Calculated properties

crystal	symmetry	method	result
KCuPdS5	P21/m	r²SCAN	mh* (2° from c*) 0.90 m_e; hole effective mass at 2° from the a axis 1.2 m_e; hole mass along the b-axis 3.6 m_e
AgCsH₆Ru	Cm, No. 8	r²SCAN	nearest-neighbour bond length d(Ru–H) 1.63 Å; nearest-neighbour bond length d(Ag–H) 1.90 Å; nearest-neighbour bond length d(Cs–H) 2.90 Å
Br₆K₂MgV	P2₁/c, No. 14	r2SCAN+U+rVV10	magnetic moment 0.30 μ_B/atom
La₆Mg₂₃Se	Fm3̄m, No. 225	r²SCAN	B0 41 GPa
Sc5Ru4Zn	P4/mmm	r²SCAN	interband ε2 at 0.5 eV 48; interband ε2 at 0.75 eV 14; interband ε2 at 1 eV 8.5; interband ε2 at 1.25 eV 6.8; interband ε2 at 1.5 eV 8.2; interband ε2 at 2 eV 11
AlAu₃Ga₄La₂	P4̄m2, No. 115	r²SCAN	interband ε2 at 0.5 eV 67; interband ε2 at 0.75 eV 30; interband ε2 at 1 eV 27; interband ε2 at 1.25 eV 19; interband ε2 at 1.5 eV 17; interband ε2 at 2 eV 21
Ni5Cu2Sb	I4/mmm	r²SCAN	interband ε2 at 0.5 eV 72; interband ε2 at 0.75 eV 69; interband ε2 at 1 eV 47; interband ε2 at 1.25 eV 39; interband ε2 at 1.5 eV 31; interband ε2 at 2 eV 19
Ba₃CdO₉Tc₂	P3̄m1, No. 164	r²SCAN	average electron effective mass 2.70 m_e
Zn2GaSiAs4	I-42m	r²SCAN	optical dielectric constant (real part, 633 nm) 5.8; ε2 at 633 nm 1.7
Mg5In4	P63/mcm	r²SCAN	Bader volume averaged over Mg sites 8.6 Å3; Bader volume averaged over In sites 41.3 Å3
Sc5Co2Au	I4/mcm	r²SCAN	Drude plasma frequency 1.70 eV; √⟨v_F²⟩ 1.89 ×10⁵ m/s; ρ0λ product 34.7 ×10⁻¹⁶ Ω m²; minimum plasma frequency 1.48 eV; maximum Drude plasma frequency 1.79 eV; resistivity–mean free path product along the best axis 31.8 ×10⁻¹⁶ Ω m²
Sr4Pd5P5	Cmcm	r²SCAN	C11 161 GPa; C12 86.8 GPa; C13 52.6 GPa; C22 171 GPa; C23 53.6 GPa; C33 121 GPa